Calculated properties

According to SCAN, BaPbTi2O6 (Amm2, No. 38) ([010] axis strained uniaxially by +1.6%) has a total energy per atom referenced to zero strain of 1.639 meV atom⁻¹ and a σ_uniaxial (tensile > 0) of 3.246 GPa. According to PBEsol, B4SbAsP2 (Pm, No. 6) (+4.5% shear, axes [010] and [001]) has a total energy per atom referenced to zero strain of 8.677 meV atom⁻¹ and a shear stress τ of 4.591 GPa. According to PBEsol, Pb2SeS (P4/mmm, No. 123) (+1.5% (001) biaxial strain) has a total energy per atom referenced to zero strain of 5.332 meV atom⁻¹ and an average in-plane stress (tensile positive) of 2.063 GPa. At the PET-OMAD-S (machine-learned potential) level, BaMgCu (P4/nmm) (+1% biaxial strain in the (001) plane) shows a total energy per atom referenced to zero strain of 0.769 meV atom⁻¹ and an average in-plane stress (tensile positive) of 0.413 GPa. At the EAM (force field) level, r-TiAl2 ((100)-plane biaxial strain: -2.4%, cell clamped out of plane) shows a total energy per atom referenced to zero strain of 18.91 meV atom⁻¹ and an average in-plane stress (tensile positive) of -8.159 GPa. At the MACE-MPA-0 (machine-learned potential) level, AlB3As4 (R3m) (+3% uniaxial strain along [1-100]) shows a total energy per atom referenced to zero strain of 5.035 meV atom⁻¹ and a σ_uniaxial (tensile > 0) of 3.381 GPa. According to PET-MAD-S 1.6+D3(BJ) (machine-learned potential), C4Si (R3m, No. 160) (under uniaxial strain of +2.4% in the [0001] direction, other dimensions fixed) has a total energy per atom referenced to zero strain of 12.13 meV atom⁻¹ and a σ_uniaxial (tensile > 0) of 21.34 GPa. According to SevenNet-0 (machine-learned potential), LiFeBr2I2 (C2, No. 5) (+0.75% (001) biaxial strain) has a total energy per atom referenced to zero strain of 0.171 meV atom⁻¹ and an average in-plane stress (tensile positive) of 0.097 GPa. According to r2SCAN+SOC, Mg3Pd4Ga2 (P-3m1) (+2.4% biaxial strain in the (0001) plane) (remark: doubtful) has a total energy per atom referenced to zero strain of 12.23 meV atom⁻¹. At the PBEsol level, Pt3In2 (P63/mmc) (-3% uniaxial strain along [1-100], other dimensions held) shows a total energy per atom referenced to zero strain of 16.75 meV atom⁻¹ and a σ_uniaxial (tensile > 0) of -10.08 GPa. At the PBEsol level, Nb6AlGaC2 (Amm2, No. 38) (+2% (010) biaxial strain) shows a total energy per atom referenced to zero strain of 9.821 meV atom⁻¹ and an average in-plane stress (tensile positive) of 5.067 GPa. At the PET-OMat-S (machine-learned potential) level, BaRh3Zn2 (P6/mmm, No. 191) (-2.4% (0001) biaxial strain) shows a total energy per atom referenced to zero strain of 12.61 meV atom⁻¹ and an average in-plane stress (tensile positive) of -4.735 GPa. According to PET-OMat-S (machine-learned potential), Ru6Cu2IrCo6 (Cm, No. 8) ([001] axis strained uniaxially by -1.6%) (remark: not the ground state) has a total energy per atom referenced to zero strain of 3.553 meV atom⁻¹ and a σ_uniaxial (tensile > 0) of -5.713 GPa. According to CHGNet 0.3.0 (machine-learned potential), Sr3MoO6 (P2_1/c, No. 14) (+1% (100) biaxial strain) has a total energy per atom referenced to zero strain of 1.118 meV atom⁻¹ and an average in-plane stress (tensile positive) of 1.192 GPa. According to MACE-MPA-0 (machine-learned potential), TiV2W (Immm, No. 71) (-3% (100) biaxial strain) has a total energy per atom referenced to zero strain of 22.43 meV atom⁻¹ and an average in-plane stress (tensile positive) of -8.127 GPa. According to PBEsol, BeSn2ZnTe4 (C2/m, No. 12) ((001)-plane biaxial strain: -3%, cell clamped out of plane) (remark: doubtful) has a total energy per atom referenced to zero strain of 18.33 meV atom⁻¹. According to PBEsol, Ga8P4As3Sb (P3m1) (-1% uniaxial strain along [11-20]) has a total energy per atom referenced to zero strain of 0.909 meV atom⁻¹ and a σ_uniaxial (tensile > 0) of -1.206 GPa. At the MACE-MPA-0+D3(BJ) (machine-learned potential) level, CH3F2NOS (P-1, No. 2) (-2% (100) biaxial strain) (remark: doubtful: it relaxed to a cell whose proportions differ from the given one's by over 8%) shows a total energy per atom referenced to zero strain of 0.768 meV atom⁻¹ and an average in-plane stress (tensile positive) of -0.525 GPa. According to MACE-MPA-0 (machine-learned potential), BaSbAs (P2_1/m, No. 11) ([001] axis strained uniaxially by -1%) has a total energy per atom referenced to zero strain of 0.480 meV atom⁻¹ and a σ_uniaxial (tensile > 0) of -0.443 GPa. At the PBEsol level, Cu2GeSSe2 (Cmc21) (+3.38% shear strain between [100] and [010]) shows a total energy per atom referenced to zero strain of 2.166 meV atom⁻¹ and a shear stress τ of 1.025 GPa. According to PET-OMat-S (machine-learned potential), Nb3Si2 (P4/mbm, No. 127) ((110)-plane biaxial strain: -3%, cell clamped out of plane) has a total energy per atom referenced to zero strain of 41.57 meV atom⁻¹ and an average in-plane stress (tensile positive) of -14.83 GPa. At the PET-MAD-S 1.6+D3(BJ) (machine-learned potential) level, anticotunnite Li2O (under uniaxial strain of +1.5% in the [001] direction, other dimensions fixed) shows a total energy per atom referenced to zero strain of 0.865 meV atom⁻¹ and a σ_uniaxial (tensile > 0) of 2.445 GPa. According to N12, In4BNP4 (R3m, No. 160) ([0001] axis strained uniaxially by -1.2%) has a total energy per atom referenced to zero strain of 1.560 meV atom⁻¹ and a σ_uniaxial (tensile > 0) of -2.003 GPa. At the MACE-MPA-0 (machine-learned potential) level, NpH2 (Fm-3m) (+2.4% biaxial strain in the (001) plane, other dimensions held) (remark: not the ground state) shows a total energy per atom referenced to zero strain of 5.389 meV atom⁻¹ and an average in-plane stress (tensile positive) of 2.955 GPa.